DFT results

## Bi2O2Te [I4/mmm]
rMS-RPBEl results
formation energy: -0.72 eV atom⁻¹

## NiSiO<sub>3</sub> [R-3]
RPA@r2SCAN results
formation energy: -2.20 eV atom⁻¹